Q: What does r2SCAN give for a Zn atom (neighbours O at 1.90, 2.03 and 2.20 Å; H at 1.68 Å; nearest metal Zn at 2.68 Å; 1.68 Å from the defect) at an O vacancy holding one H (charge 0; as H on metal; the missing O was bonded to 2 In and 1 Zn; nearest metals In at 2.1 Å, Zn at 2.2 Å, In at 2.4 Å, Ga at 3.1 Å and Ga at 3.8 Å) in low-density a-InGaZnO4 (ρ = 4.75 g/cm³) (remark: not checked against measurements; a learned potential made the glass; it may ionize in a larger cell; the isotropic part lacks core polarization; this form is never the stable one in HSE06)?
A: The isotropic HFCC of ⁶⁷Zn is 26.9 MHz, the ⁶⁷Zn hyperfine tensor eigenvalue closest to zero is 25.0 MHz, the principal value of A(⁶⁷Zn) with the second-largest magnitude is 26.2 MHz and the ⁶⁷Zn hyperfine principal value (largest in magnitude) is 29.5 MHz.